wurtzite GaN [P63mc], Ge on Ga's site next to Mn on Ga's site, charge 0, spin 5/2, about C1 symmetry, nucleus: Ga with 4 N at 1.91 to 1.96 Å, 3.17 Å from the atom with the most spin; r²SCAN on HSE06 geometries (remark: the isotropic part lacks core polarization; in a test radical the isotropic part was over 25% off the all-electron value); isotropic ⁶⁹Ga hyperfine coupling a 10.6 MHz; axial ⁶⁹Ga hyperfine coupling b (A∥ = a + 2b) 0.59 MHz